Calculated properties

We ran r2SCAN+rVV10 on Y,Ta co-doped antipolar orthorhombic Pbca HfO2 with 6.25% Y and 6.25% Ta on the cation sites (0 GPa, Hf28Y2Ta2O64 quasirandom supercell, single configuration) (remark: not checked against measurements) and found that its shortest edge of the pseudocubic cell is 5.004 Å, its middle edge of the pseudocubic cell is 5.059 Å and its longest edge of the pseudocubic cell is 5.225 Å.
When Be-doped monoclinic HfO2 (P21/c) with Be on 3.12% of cation sites and charge-compensating vacancies on 1.56% of O sites (in-plane lattice fixed to the polar phase's (111) plane at +2% biaxial strain, most stable orientation of this phase, one Hf31BeO63 special quasirandom structure) is calculated with LDA (remark: not checked against measurements), the shortest edge of the pseudocubic cell is 4.875 Å, the middle edge of the pseudocubic cell is 5.050 Å and the longest edge of the pseudocubic cell is 5.263 Å.